Computed values

TiCoPtGa (R3m), neutral Co vacancy, 32-atom cell, from the pure elements; r²SCAN; formation enthalpy: 0.1 eV
Ca4GaP (P4/mmm), neutral P interstitial, 24-atom cell, from the pure elements; GGA-PBEsol; formation enthalpy: -1.8 eV
orthorhombic In₃PAsSb (Pmm2), neutral point defect Sb_As (site 1 of 2), 24-atom cell, μ_i = μ_i(pure element); PET-OMat-S (machine-learned potential); formation enthalpy: 0.3 eV
tetragonal MgCa₅ (P4/mmm), neutral point defect V_Mg, Ca-rich environment, 24 atoms per supercell; r²SCAN; formation enthalpy: 0.7 eV
hexagonal CuKTe (P6̄m2), neutral point defect V_K, 24-atom cell, μ_i = μ_i(pure element); r²SCAN (remark: doubtful); formation enthalpy: 2.0 eV
rhombohedral IrLa₆O₁₂ (R3̄), neutral point defect V_La, 38-atom cell, μ_i = μ_i(pure element); r²SCAN; formation enthalpy: 13.1 eV
tetragonal Zn₃Zr₂ (P4/mbm), neutral point defect Zrᵢ, Zr-rich environment, 30 atoms per supercell; MACE-MPA-0 (machine-learned potential); formation enthalpy: -0.2 eV
tetragonal Au₃Pd₁₂Sb (P4/mmm), neutral point defect V_Pd (site 4 of 5), 32-atom cell, μ_i = μ_i(pure element); r²SCAN; formation enthalpy: 1.1 eV
Sc3ZnO (P63/m), neutral N interstitial, 30-atom cell, from the pure elements; r²SCAN; formation enthalpy: -2.5 eV
tetragonal Rh₂Ba₃O₇ (I4/mmm), neutral point defect V_Ba (12-fold site), 24-atom cell, μ_i = μ_i(pure element); SevenNet-0 (machine-learned potential); formation enthalpy: 6.7 eV
Li2MnF5 (C2/c), neutral F vacancy (next to 3 Li and 1 Mn), 32-atom cell, from the pure elements; GGA-PBEsol; formation enthalpy: 3.8 eV
monoclinic Cu₁₂Ca (C2/m), neutral point defect Cᵢ, Ca-rich environment, 26 atoms per supercell; vdW-DF (remark: doubtful: it includes the strain energy of another functional's geometry); formation enthalpy: 2.4 eV
tetragonal Sn₃Pd₄ScBa₂ (P4̄m2), neutral point defect V_Sn (4-fold site), 30-atom cell, μ_i = μ_i(pure element); optB88-vdW (remark: doubtful: it includes the strain energy of another functional's geometry); formation enthalpy: 2.6 eV
trigonal Ni₄Pt₃Ge₄ (P3m1), neutral point defect V_Pt (14-fold site), 33-atom cell, μ_i = μ_i(pure element); r²SCAN; formation enthalpy: 0.7 eV
cubic InNb₁₅ (Pm3̄m), neutral point defect Nᵢ, Nb-rich environment, 32 atoms per supercell; SOGGA (remark: doubtful: it includes the strain energy of another functional's geometry); formation enthalpy: -2.6 eV
cubic Co₄RhNb (F4̄3m), neutral point defect Nb_Co, 24-atom cell, μ_i = μ_i(pure element); vdW-DF2 (remark: doubtful: it includes the strain energy of another functional's geometry); formation enthalpy: 1.0 eV
tetragonal Ge₉Si (I4̄), neutral point defect Ge_Si, Si-rich environment, 40 atoms per supercell; DFT-LDA; formation enthalpy: 0.0 eV
monoclinic Al₅P₄Sb (Cm), neutral point defect V_P (site 3 of 4), 50-atom cell, μ_i = μ_i(pure element); mBEEF (remark: doubtful: it includes the strain energy of another functional's geometry); formation enthalpy: 4.7 eV
monoclinic Zn₂MgS₂Se (Cm), neutral point defect S_Se, 36-atom cell, μ_i = μ_i(pure element); r2SCAN+rVV10; formation enthalpy: -0.4 eV
monoclinic Zn₂SSe (Pm), neutral point defect S_Se (site 3 of 3), 24-atom cell, μ_i = μ_i(pure element); r2SCAN+rVV10 (remark: doubtful: it includes the strain energy of another functional's geometry); formation enthalpy: -0.3 eV
orthorhombic AlIn₃N₄ (Pmn2₁), neutral point defect In_Al, 32-atom cell, μ_i = μ_i(pure element); HSE (remark: doubtful: it includes the strain energy of another functional's geometry); formation enthalpy: 2.6 eV
tetragonal Ni₄CaSb₂ (P4₂/mnm), neutral point defect V_Ni, 28-atom cell, μ_i = μ_i(pure element); HSE (remark: doubtful: it includes the strain energy of another functional's geometry); formation enthalpy: 0.8 eV
La2Te5 (Cmcm), neutral La interstitial, 28-atom cell, La-rich; optB88-vdW (remark: doubtful: it includes the strain energy of another functional's geometry); formation enthalpy: 2.9 eV
monoclinic Na₄RbI₅ (C2/m), neutral point defect V_I (next to 4 Na and 2 Rb), 30-atom cell, μ_i = μ_i(pure element); MACE-MPA-0 (machine-learned potential); formation enthalpy: 2.5 eV